Computed values

KAgO in I4/mmm was studied in HSE06@PBE, where its calculated energy band gap equals 2.97 eV.